Ga_Mg in cubic ordered Mg0.75Cd0.25Te in P-43m (an ordered alloy) was studied in HSE06 (remark: spin-orbit coupling matters here, and is left out; a charge may not be stable; the host's gap may be too narrow; this method missed its lab check), where its E(0/+) - E_VBM equals 2.14 eV, its E_CBM - E(0/+) equals 0.62 eV, its E(−/0) - E_VBM equals 2.17 eV and its E_CBM - E(−/0) equals 0.59 eV.

The H_i–La_Hf complex in orthorhombic HfO2 in Pca2_1 (charge +1, spin 1/2, about C1 symmetry, nucleus: Hf with 7 O at 2.02 to 2.24 Å, 2.11 Å from the atom with the most spin) was studied in r²SCAN on HSE06 geometries (remark: a lower, rearranged state exists; the electron may be partly the host's own), where its spin density integrated over the atom's Voronoi cell equals -0.011 electrons.